We ran LAK + a wind-force scattering model on the jump of one host Al atom into a neighboring Al vacancy in Al2Lu (space group Fd-3m) (2.72 Å jump with fractional vector 0.25, 0, 0.25) (remark: the same calculation in r2SCAN missed its lab check; its sign is often wrong in transition metals) and found that its electron-wind coefficient K = Z*_wind ρ for current along the jump (negative for a push along the electron flow) is -207 uOhm cm. When the jump of one solute Re atom into a neighboring Ru vacancy in Ru (space group P63/mmc) (2.64 Å jump with fractional vector 0.33, 0.67, 0.5) is calculated with LAK + a wind-force scattering model (remark: the same calculation in r2SCAN missed its lab check; its sign is often wrong in transition metals), the electron-wind coefficient K = Z*_wind ρ for current along the jump (negative for a push along the electron flow) is 203 uOhm cm. When the jump of one solute Si atom into a neighboring Ir vacancy in iridium (space group Fm-3m) (2.72 Å jump with fractional vector 0, 0.5, 0.5) is calculated with LAK + a wind-force scattering model (remark: the same calculation in r2SCAN missed its lab check; its sign is often wrong in transition metals), the electron-wind coefficient K = Z*_wind ρ for current along the jump (negative for a push along the electron flow) is 51 uOhm cm. When the jump of one solute Sn atom into a neighboring Al vacancy in aluminum (space group Fm-3m) (2.83 Å jump with fractional vector 0, 0.5, 0.5) is calculated with LAK + a wind-force scattering model (remark: the same calculation in r2SCAN missed its lab check), the electron-wind coefficient K = Z*_wind ρ for current along the jump (negative for a push along the electron flow) is -159 uOhm cm. We ran PBEsol + a wind-force scattering model on the jump of one host Pt atom into a neighboring Pt vacancy in diplatinum silicide (space group I4/mmm) (2.79 Å jump with fractional vector -0.5, 0.5, 0) (remark: the same calculation in r2SCAN missed its lab check; the scattering model may not suit this case; its sign is often wrong in transition metals; the jump passes through an intermediate minimum) and found that its electron-wind coefficient K = Z*_wind ρ for current along the jump (negative for a push along the electron flow) is -124 uOhm cm. When the jump of one solute Nb atom into a neighboring Ta vacancy in tantalum (space group Im-3m) (2.86 Å jump with fractional vector 0.5, 0.5, 0.5) is calculated with PBEsol + a wind-force scattering model (remark: the same calculation in r2SCAN missed its lab check; its sign is often wrong in transition metals), the electron-wind coefficient K = Z*_wind ρ for current along the jump (negative for a push along the electron flow) is 126 uOhm cm. We ran PBEsol + a wind-force scattering model on the jump of one host Ru atom into a neighboring Ru vacancy in Ru2Si (space group Pnma) (2.75 Å jump with fractional vector -0.35, 0, 0.28, from the 4c Ru site whose nearest neighbor is Si at 2.45 Å to the 4c Ru site whose nearest neighbor is Si at 2.44 Å) (remark: the same calculation in r2SCAN missed its lab check; may depend on the cell's size; its sign is often wrong in transition metals) and found that its electron-wind coefficient K = Z*_wind ρ for current along the jump (negative for a push along the electron flow) is -43 uOhm cm. We ran PBEsol + a wind-force scattering model on the jump of one host Os atom into a neighboring Os vacancy in OsAl (space group Pm-3m) (3 Å jump with fractional vector 1, 0, 0) (remark: the same calculation in r2SCAN missed its lab check; its sign is often wrong in transition metals) and found that its electron-wind coefficient K = Z*_wind ρ for current along the jump (negative for a push along the electron flow) is -91 uOhm cm. When the jump of one host Sc atom into a neighboring Sc vacancy in Al2Sc (space group Fd-3m) (3.27 Å jump with fractional vector 0.25, 0.25, 0.25) is calculated with RPBE + a wind-force scattering model (remark: the same calculation in r2SCAN missed its lab check; its sign is often wrong in transition metals), the electron-wind coefficient K = Z*_wind ρ for current along the jump (negative for a push along the electron flow) is -308 uOhm cm. We ran RPBE + a wind-force scattering model on the jump of one host Mo atom into a neighboring Mo vacancy in molybdenum (space group Im-3m) (2.73 Å jump with fractional vector 0.5, 0.5, 0.5) (remark: the same calculation in r2SCAN missed its lab check; its sign is often wrong in transition metals) and found that its electron-wind coefficient K = Z*_wind ρ for current along the jump (negative for a push along the electron flow) is 71 uOhm cm. When the jump of one host Ti atom into a neighboring Ti vacancy in Ti5Si3 (space group P63/mcm) (3.12 Å jump with fractional vector -0.08, 0.33, 0.25, from the 4d Ti site to the 6g Ti site) is calculated with PBEsol + a wind-force scattering model (remark: the same calculation in r2SCAN missed its lab check; may be far off, as the crystal has few carriers; its sign is often wrong in transition metals), the electron-wind coefficient K = Z*_wind ρ for current along the jump (negative for a push along the electron flow) is 122 uOhm cm. When the jump of one host Zr atom into a neighboring Zr vacancy in zirconium disilicide (space group Cmcm) (3.69 Å jump with fractional vector -1, 0, 0) is calculated with RPBE + a wind-force scattering model (remark: the same calculation in r2SCAN missed its lab check; its sign is often wrong in transition metals), the electron-wind coefficient K = Z*_wind ρ for current along the jump (negative for a push along the electron flow) is -218 uOhm cm. We ran r²SCAN + a wind-force scattering model on the jump of one host Lu atom into a neighboring Lu vacancy in Al3Lu (space group Pm-3m) (4.16 Å jump with fractional vector 1, 0, 0) (remark: this method missed its lab check; another atom leaves its site on the way; its sign is often wrong in transition metals) and found that its electron-wind coefficient K = Z*_wind ρ for current along the jump (negative for a push along the electron flow) is -221 uOhm cm. When the jump of one solute Ti atom into a neighboring Cu vacancy in copper (space group Fm-3m) (2.53 Å jump with fractional vector 0, 0.5, 0.5) is calculated with LAK + a wind-force scattering model (remark: the same calculation in r2SCAN missed its lab check), the electron-wind coefficient K = Z*_wind ρ for current along the jump (negative for a push along the electron flow) is -323 uOhm cm. When the jump of one host Al atom into a neighboring Al vacancy in Al3Ir (space group P6_3/mmc) (2.64 Å jump with fractional vector 0, 0, 0.34, from the 4f Al site to an equivalent one) is calculated with RPBE + a wind-force scattering model (remark: the same calculation in r2SCAN missed its lab check; the lattice has imaginary phonons in one or more functionals; the scattering model may not suit this case; its sign is often wrong in transition metals), the electron-wind coefficient K = Z*_wind ρ for current along the jump (negative for a push along the electron flow) is -193 uOhm cm. We ran r²SCAN + a wind-force scattering model on the jump of one solute Hf atom into a neighboring Nb vacancy in niobium (space group Im-3m) (2.86 Å jump with fractional vector 0.5, 0.5, 0.5) (remark: this method missed its lab check; its sign is often wrong in transition metals) and found that its electron-wind coefficient K = Z*_wind ρ for current along the jump (negative for a push along the electron flow) is 77 uOhm cm. We ran PBEsol + a wind-force scattering model on the jump of one solute Ga atom into a neighboring Rh vacancy in Rh (space group Fm-3m) (2.69 Å jump with fractional vector 0, 0.5, 0.5) (remark: the same calculation in r2SCAN missed its lab check; its sign is often wrong in transition metals) and found that its electron-wind coefficient K = Z*_wind ρ for current along the jump (negative for a push along the electron flow) is 48 uOhm cm. When the jump of one host Hf atom into a neighboring Hf vacancy in hafnium disilicide (space group Cmcm) (3.58 Å jump with fractional vector 0, -0.21, -0.5) is calculated with r²SCAN + a wind-force scattering model (remark: this method missed its lab check; another atom leaves its site on the way; its sign is often wrong in transition metals), the electron-wind coefficient K = Z*_wind ρ for current along the jump (negative for a push along the electron flow) is 62 uOhm cm, the wind-force coefficient for electromigration, K = ρZ*_wind, with j ∥ b (negative = force in the direction of electron flow) is 228 uOhm cm and the product of resistivity and wind effective charge number, K, current along the c axis (negative if the atom is pushed with the electrons) is -417 uOhm cm. When the jump of one host Ti atom into a neighboring Ti vacancy in Al2Ti (space group Cmmm) (2.99 Å jump with fractional vector 0.5, 0.19, 0, with the a axis shorter than b) is calculated with r²SCAN + a wind-force scattering model (remark: this method missed its lab check; rough, as the atom's moment jumps along the path; not relaxed in its magnetic state; its sign is often wrong in transition metals), the electron-wind coefficient K = Z*_wind ρ for current along the jump (negative for a push along the electron flow) is -27 uOhm cm, the K (= Z_wind·ρ, j ∥ a, negative along the electron flow) is -111 uOhm cm and the wind-force coefficient for electromigration, K = ρZ*_wind, with j ∥ b (negative = force in the direction of electron flow) is 35 uOhm cm. We ran RPBE + a wind-force scattering model on the jump of one host Al atom into a neighboring Al vacancy in Ni2Al3 (space group P-3m1) (2.88 Å jump with fractional vector 0.33, 0.67, -0.35, from the 1a Al site to the 2d Al site) (remark: the same calculation in r2SCAN missed its lab check; its sign is often wrong in transition metals) and found that its electron-wind coefficient K = Z*_wind ρ for current along the jump (negative for a push along the electron flow) is -86 uOhm cm. When the jump of one host Al atom into a neighboring Al vacancy in Al8Mo3 (space group C2/m) (2.71 Å jump with fractional vector 0.26, 0, -0.08, from the 4i Al site whose nearest neighbor is Al at 2.68 Å to an equivalent one, cell with β = 101°) is calculated with r²SCAN + a wind-force scattering model (remark: this method missed its lab check; the scattering model may not suit this case; may be far off, as the crystal has few carriers; its sign is often wrong in transition metals), the electron-wind coefficient K = Z*_wind ρ for current along the jump (negative for a push along the electron flow) is 4271 uOhm cm. When the jump of one host Hf atom into a neighboring Hf vacancy in dihafnium silicide (space group I4/mcm) (3.11 Å jump with fractional vector 0.19, -0.19, -0.5) is calculated with PBEsol + a wind-force scattering model (remark: the same calculation in r2SCAN missed its lab check; its sign is often wrong in transition metals), the electron-wind coefficient K = Z*_wind ρ for current along the jump (negative for a push along the electron flow) is 470 uOhm cm. We ran r²SCAN + a wind-force scattering model on the jump of one solute Pt atom into a neighboring W vacancy in tungsten (space group Im-3m) (2.74 Å jump with fractional vector 0.5, 0.5, 0.5) (remark: this method missed its lab check; its sign is often wrong in transition metals) and found that its electron-wind coefficient K = Z*_wind ρ for current along the jump (negative for a push along the electron flow) is -335 uOhm cm. We ran RPBE + a wind-force scattering model on the jump of one host Si atom into a neighboring Si vacancy in platinum silicide (space group Pnma) (3.61 Å jump with fractional vector 0, -1, 0) (remark: the same calculation in r2SCAN missed its lab check; the crystal distorts easily, so it may depend on the cell; its sign is often wrong in transition metals) and found that its electron-wind coefficient K = Z*_wind ρ for current along the jump (negative for a push along the electron flow) is -146 uOhm cm. When the jump of one host Si atom into a neighboring Si vacancy in lutetium monosilicide (space group Cmcm) (4.13 Å jump with fractional vector -1, 0, 0) is calculated with PBEsol + a wind-force scattering model (remark: the same calculation in r2SCAN missed its lab check; its sign is often wrong in transition metals), the electron-wind coefficient K = Z*_wind ρ for current along the jump (negative for a push along the electron flow) is -220 uOhm cm. We ran r²SCAN + a wind-force scattering model on the jump of one host Zr atom into a neighboring Zr vacancy in ZrSi (space group Cmcm) (3.38 Å jump with fractional vector -0.5, -0.21, -0.5) (remark: this method missed its lab check; its sign is often wrong in transition metals) and found that its electron-wind coefficient K = Z*_wind ρ for current along the jump (negative for a push along the electron flow) is 172 uOhm cm, its K (= Z_wind·ρ, j ∥ a, negative along the electron flow) is 334 uOhm cm, its wind-force coefficient for electromigration, K = ρZ*_wind, with j ∥ b (negative = force in the direction of electron flow) is 104 uOhm cm and its product of resistivity and wind effective charge number, K, current along the c axis (negative if the atom is pushed with the electrons) is 92 uOhm cm. When the jump of one host Cu atom into a neighboring Cu vacancy in copper dialuminide (space group I4/mcm) (2.4 Å jump with fractional vector 0, 0, -0.5) is calculated with RPBE + a wind-force scattering model (remark: the same calculation in r2SCAN missed its lab check), the electron-wind coefficient K = Z*_wind ρ for current along the jump (negative for a push along the electron flow) is -145 uOhm cm. We ran PBEsol + a wind-force scattering model on the jump of one host Hf atom into a neighboring Hf vacancy in HfAl (space group Cmcm) (4.27 Å jump with fractional vector 0, 0, 1) (remark: the same calculation in r2SCAN missed its lab check; another atom leaves its site on the way; its sign is often wrong in transition metals) and found that its electron-wind coefficient K = Z*_wind ρ for current along the jump (negative for a push along the electron flow) is -381 uOhm cm. When the jump of one host Zr atom into a neighboring Zr vacancy in Zr4Al3 (space group P6/mmm) (2.58 Å jump with fractional vector 0, 0, 0.48, from the 2e Zr site to an equivalent one) is calculated with RPBE + a wind-force scattering model (remark: the same calculation in r2SCAN missed its lab check; the scattering model may not suit this case; not relaxed in its magnetic state; its sign is often wrong in transition metals), the electron-wind coefficient K = Z*_wind ρ for current along the jump (negative for a push along the electron flow) is 362 uOhm cm. When the jump of one host Al atom into a neighboring Al vacancy in CuAl (space group C2/m) (2.85 Å jump with fractional vector 0.19, -0.5, 0.08, from the 4i Al site whose nearest neighbor is Cu at 2.43 Å to an equivalent one, cell with β = 125°) is calculated with PBEsol + a wind-force scattering model (remark: the same calculation in r2SCAN missed its lab check), the electron-wind coefficient K = Z*_wind ρ for current along the jump (negative for a push along the electron flow) is -78 uOhm cm. When the jump of one host Sc atom into a neighboring Sc vacancy in ScAl (space group Pm-3m) (3.37 Å jump with fractional vector 1, 0, 0) is calculated with RPBE + a wind-force scattering model (remark: the same calculation in r2SCAN missed its lab check; may depend on the cell's size; the crystal distorts easily, so it may depend on the cell; the calculated sign isn't robust; its sign is often wrong in transition metals), the electron-wind coefficient K = Z*_wind ρ for current along the jump (negative for a push along the electron flow) is -9 uOhm cm. We ran PBEsol + a wind-force scattering model on the jump of one host Si atom into a neighboring Si vacancy in tungsten disilicide (space group I4/mmm) (2.58 Å jump with fractional vector 0, 0, 0.33) (remark: the same calculation in r2SCAN missed its lab check; the scattering model may not suit this case; its sign is often wrong in transition metals) and found that its electron-wind coefficient K = Z*_wind ρ for current along the jump (negative for a push along the electron flow) is 51 uOhm cm.